Calculated properties

Compound, Symmetry, Functional, Result, measured
AuLiI2, F222, r²SCAN+rVV10, density 5.83 g/cm³; cohesive energy 2.76 eV/atom, -
NiGeSi2, P-3m1, r²SCAN+rVV10, density 5.07 g/cm³; energy above competing phases 26 meV/atom; cohesive energy 4.90 eV/atom; states at Fermi level 0.20 per eV per atom, -
Cu7K2Te6, R32, r²SCAN+rVV10, density 5.60 g/cm³; cohesive energy 3.35 eV/atom; states at Fermi level 0.194 per eV per atom, -
In2CuSe3I, P1, r²SCAN+rVV10, density 5.50 g/cm³; energy above competing phases 54 meV/atom; cohesive energy 3.25 eV/atom, -
2H-PbI2, -, r²SCAN+rVV10, density 6.03 g/cm³; energy above competing phases -732 meV/atom; cohesive energy 2.74 eV/atom, "density 6.2 g/cm³ (300 K), cohesive energy 1.97 eV per atom"
GeCl2, P4122, rev-vdW-DF2, density 2.86 g/cm³, -
TiMgO2, R3m, r2SCAN meta-GGA, density 4.60 g/cm³; energy above competing phases 111 meV/atom; cohesive energy 5.80 eV/atom, -
Pb3TlSe4, Pm-3m, r2SCAN meta-GGA, density 8.17 g/cm³; energy above competing phases 21 meV/atom; cohesive energy 3.16 eV/atom; states at Fermi level 0.26 per eV per atom, -
Cs2SnO6H6, R-3, r²SCAN+rVV10, density 4.30 g/cm³; energy above competing phases -3 meV/atom; cohesive energy 3.88 eV/atom, -
AgHf, P4/nmm, r2SCAN meta-GGA, density 12.06 g/cm³; energy above competing phases 34 meV/atom; cohesive energy 4.69 eV/atom; states at Fermi level 0.36 per eV per atom, -
NbIO2F4, C2, r²SCAN+D4, density 4.27 g/cm³; energy above competing phases 50 meV/atom, -
Pt2RaP, P4/nmm, r²SCAN+rVV10, density 11.45 g/cm³; energy above competing phases 70 meV/atom; cohesive energy 5.26 eV/atom; states at Fermi level 0.36 per eV per atom, -